Computed values

compound; system; theory; remark; mixing energy relative to isostructural CrCl₃ and VCl₃ sheets [meV per atom]
VCrCl6; sheet; HSE06; doubtful: it includes the strain energy of another functional's geometry; 71.95